{"compound": "Ba5Bi2", "space_group": "C2/c", "method": "r2SCAN+rVV10", "computed smallest direct band-gap energy E_g,dir [eV]": 0.16, "computed band-gap energy (incl. SOC) [eV]": 0.12}
{"compound": "La2EuRhPt2Pb3", "space_group": "Amm2", "method": "DFT (r2SCAN)", "Eu NQCC (absolute value) [MHz]": 64.8, "max. NQR freq. (Eu) [MHz]": 19.4, "zz component of the Rh electric-field-gradient tensor in its principal axis system [×10²¹ V/m²]": 7.27, "Rh-site field-gradient asymmetry parameter": 0.17}
{"compound": "GaRhO3", "space_group": "Cmc21", "method": "r2SCAN+rVV10", "band gap pressure coefficient [meV/GPa]": 10.8, "computed bandgap volume deformation potential α_V [eV]": -0.99, "computed dE_g^dir/d ln V [eV]": -0.97, "bulk modulus (K) [GPa]": 91.1}
{"compound": "RbKF6", "space_group": "C2/m", "method": "DFT (r2SCAN)", "K NQCC (absolute value) [MHz]": 4.64, "max. NQR freq. (K) [MHz]": 2.34}
{"compound": "Li2CePmSe4", "space_group": "P2/m", "method": "r2SCAN shifted to the HSE06 gap", "static index of refraction (electronic only)": 2.31, "optical dielectric constant": 5.34, "n at 589 nm": 2.42, "Δn(λ → ∞)": 0.093, "birefringence Δn at 589 nm": 0.117, "energy at which direct absorption first reaches 1 per micrometre [eV]": 2.62}
{"compound": "NaCaPaS4", "space_group": "Imma", "method": "r2SCAN+rVV10", "electron effective mass along the b axis [m_0]": 2.8, "electron effective mass m_e* along the a direction [m_0]": 14}
{"compound": "1T-NbS2", "space_group": "P-3m1", "method": "r2SCAN+rVV10", "maximum ρλ over the transport axes [×10⁻¹⁶ Ω m²]": 51.1}
{"compound": "C32H30Fe2N4O2", "space_group": "P-1", "method": "r2SCAN+rVV10", "shortest H–C bond length [angstrom]": 1.08, "shortest C–O bond length [angstrom]": 1.21, "shortest N–C bond length [angstrom]": 1.33, "NN N–N separation [angstrom]": 1.36, "NN C–C separation [angstrom]": 1.37, "shortest Fe–C bond length [angstrom]": 2.02}